Calculated properties

Crystal  Symmetry  Case  Functional  Remark  Result
amorphous form of In$_2$O$_3$  -  In atom (bonded to 6 O; 2.61 Å from the defect) at interstitial H (charge +1; as a hydroxyl; nearest metals In at 2.6 Å, In at 2.6 Å, In at 2.6 Å, In at 2.7 Å and In at 2.8 Å)  DFT-r2SCAN  such values missed their lab check, which had only other elements; a learned potential made the glass  ¹¹⁵In NQCC (C_Q) 157 MHz; asymmetry η$_Q$ of the quadrupole coupling tensor 0.38
alpha-Al$_2$O$_3$  -  Ge$_\text{Al}$–Mg$_\text{Al}$, most stable geometry for each charge state  HSEsol  not checked against measurements  Ω$_{rel}$ at q = 0 5.0 Å3; formation energy sensitivity to equibiaxial tensile strain in the (001) plane for the defect with charge 0, ∂E$_{form}$/∂ε -141 meV/%; dE_f/dε (uniaxial stress ∥ [100], tensile ε > 0, q = 0) -50 meV/%
NiAl  Pm-3m  adsorbed atomic O on the (110) surface, unreconstructed, with the step along [1-11], on the vicinal (5 4 -1) surface with terraces 10.5 Å wide, one O per 9.9 Å of step, with O at the step, bonded to 1 Al of the terrace, 1 Al of the step's foot and 1 Ni of the terrace  DFT-PBEsol  not checked against measurements; on a coarse k-mesh; may be a saddle  energy relative to the most stable step site 0.52 eV
amorphous In-Ga-Zn oxide (In:Ga:Zn = 1:1:4)  -  O atom (bonded to 1 Ga and 3 Zn; 2.44 Å from the defect) at an O vacancy holding one H (charge +1; as H on metal; the missing O was bonded to 2 In and 2 Zn; nearest metals In at 1.9 Å, Zn at 2.0 Å, Zn at 2.2 Å, In at 3.0 Å and Ga at 3.0 Å)  LAK on r2SCAN geometries  such values missed their lab check; a learned potential made the glass; the sign means little, as η is near 1  C_Q (e²qQ/h) of ¹⁷O 2.90 MHz
rutile TiO$_2$  -  Al$_\text{Ti}$–H$_\text{i}$, charge 0, C1 symmetry, local vibrational mode: the highest of 2, mainly a stretch of O-H  DFT-r2SCAN  the perfect host has unstable modes in r2SCAN  deuterium isotopic shift Δν in the harmonic approximation (D substituted for the defect H) -968.4 cm⁻¹; ν(H)/ν(D) (harmonic, H → D at the defect) 1.375; ¹⁶O → ¹⁸O isotope shift of the harmonic frequency for an O atom 0.98 Å from the defect H atom -11.2 cm⁻¹
amorphous In-Ga-Zn oxide (In:Ga:Zn = 1:3:6)  -  O atom (neighbours Ga at 1.81 Å (which has 4 O), Zn at 1.89 Å (4 O), Zn at 1.93 Å (3 O); 3.2 Å from the defect) at an O vacancy holding one H (charge -1; as H on metal; the missing O was bonded to 1 Ga and 3 Zn; nearest metals Zn at 1.7 Å, Ga at 1.8 Å, Zn at 2.1 Å, Zn at 2.1 Å and Ga at 3.4 Å)  HSE06 on r2SCAN geometries  such values missed their lab check; a learned potential made the glass; it may ionize in a larger cell; metals trap two of the electrons, and in HSE06 such forms are almost never as stable as charge +1  C_Q (e²qQ/h) of ¹⁷O 5.39 MHz; asymmetry η$_Q$ of the quadrupole coupling tensor 0.76
a-InGaZnO$_4$ with 6.9 surface OH sites per nm²  -  band of the Si-N stretch of N bonded to two C and Si (mixed with the symmetric N-C stretch of CH3 bonded to N; one mode per cell) at the reacting site before the step O-H* + O-SiMe2(NMe2)* → (O)2SiMe2* + HNMe2 (earlier: SiMe2(NMe2)2 binds at O-H and loses NMe2 as HNMe2), cell covering 1.2 square nanometres  rev-vdW-DF2  such values missed their lab check in r2SCAN+rVV10; one small patch, and a learned potential made the glass  harmonic frequency ω 587 cm⁻¹
hydroxylated β-Ga$_2$O$_3$(010) surface (5.8 terminal OH nm⁻², 5.8 bridging OH nm⁻²)  -  reaction O-H* + ZrCl4 → O-ZrCl3* + HCl (first ligand exchange), cell cross-section 1.37 nm² parallel to the surface  ωB97M-V//r2SCAN+rVV10  r2SCAN+rVV10 missed its lab check on barriers; other bonds change too; the path ends above the lowest product, and the step's own rise may be far lower  energetic span δE, max(E$_j$ − E$_i$) with state j after state i, desorption included 0.96 eV
interstitial O atom close to the interface of a-Al$_2$O$_3$ with bixbyite-type In$_2$O$_3$(001)  -  layer: amorphous Al$_2$O$_3$, distance from interface 1: 5.0 Å, bonded atoms: 2 Al + 1 O (charge 0), 3 Al (charge -2)  TASK  one site in one model; its depth differs with its charge; the same calculation in HSE06 missed its lab check  effective correlation energy U for defect charge q = -1 -0.08 eV
edge-site Si(OH)$_2$-Si bond of a Si10 cluster model of H-terminated Si(100), oxidized in water by a H$_2$O$_2$ + HF mixture  -  microsolvated by 3 additional waters, 1 M etchant with its components preassociated, oxidation via a stepwise route  LC-ωPBE-D3(BJ)/SMD//B3LYP-D4  this method missed its lab check  Gibbs free energy of the reactant complex relative to the separated reactants at 25 °C 8.7 kJ/mol; ΔG of the adduct intermediate with respect to the separate reactants at 25 °C 68.7 kJ/mol; Gibbs energy at 25 °C of the 2nd TS (forming bond Si–O, breaking bonds Si–Si and O–O, 2 hydrogen transfers) minus that of the separated reactants 102.5 kJ/mol; Gibbs free energy of the product complex relative to the separated reactants at 25 °C -503.0 kJ/mol
S2 W1  P6$_3$/mmc  2H, tensile loading ∥ [10$\bar{1}$0], uniaxial stress state  r2SCAN+rVV10  -  separation of the tungsten–sulfur neighbours most extended by the load at 27.5% applied tensile strain 2.796 Å; separation of the tungsten–sulfur neighbours most extended by the load at 30% applied tensile strain 2.862 Å
a shorted capacitor of tetragonal (P4mm) PbZr0.5Ti0.5O3 (001) between Rh(001) electrodes  -  17 cation planes thick, ending in PbO, ordered alloy, fcc Rh strained to fit the film, single domain  r2SCAN+rVV10  not checked against measurements; the electrode is strained by up to 6.0%; an interface reacted  OOP polarization at E = 0 for the atomic configuration at the center of the film 85.1 μC/cm²; electric flux density at the center of the film 85.3 μC/cm²; out-of-plane strain at the film center relative to bulk with the same in-plane lattice parameters 0.1 %
wurtzite AlN  P63mc  Ta on Al's site, charge 0, spin 1, about C3v symmetry, nucleus: N with 3 Al at 1.87 to 1.88 Å and 1 Ta at 2.21 Å, 2.21 Å from the atom with the most spin  r2SCAN on HSE06 geometries  in a test radical the isotropic part was over 25% off the all-electron value  isotropic hyperfine parameter A$_{iso}$ of ¹⁴N -0.64 MHz; dipolar hyperfine coupling T of ¹⁴N (A∥ = A$_{iso}$ + 2T) -0.74 MHz
reaction SiCl4* → SiCl3* + Cl* on Si-terminated tetragonal MoSi2(112) precovered with 3.6 (Cp) per nm²  -  1.65 nm² of surface per periodic cell  rev-vdW-DF2  the barrier may be too high, as the path starts above the reactants' lowest state; the layer rearranges into a higher form than its reference, and a lower one may exist; the search may have missed a lower arrangement of the layer; the saddle is mainly another motion than the bond's breaking  length of the breaking Si-Cl bond in the transition state 2.10 Å; absolute value of the transition-state imaginary frequency, frozen slab 97 cm⁻¹; q$_{Bader}$(ads) at the TS -0.37 e; ΔE$_{ZPE}$‡ for the forward reaction -0.02 eV
gas-phase dissociation InCl3(NHMe2) → InCl2(NHMe2) + Cl  -  -  CCSD(T)//ωB97X-D3(BJ)  not checked against measurements  energy required to break the bond at T = 0 K 4.08 eV
near-interface V_As at the cation-terminated In$_{0.5}$Ga$_{0.5}$As(001)/Al$_2$O$_3$ interface  -  distance into In$_{0.5}$Ga$_{0.5}$As from interface 1 of 2.0 Å, interface 1 being the upper (001) face of In$_{0.5}$Ga$_{0.5}$As with cation termination, against Al$_2$O$_3$, neighbours 2 Ga + 2 In  HISS  one site in one model; includes a wider rearrangement of the stack; the same calculation in HSE06 missed its lab check  effective correlation energy U for defect charge q = +2 -1.33 eV; effective correlation energy U for defect charge q = +1 1.89 eV; effective correlation energy U for defect charge q = 0 -0.17 eV; effective correlation energy U for defect charge q = -1 1.51 eV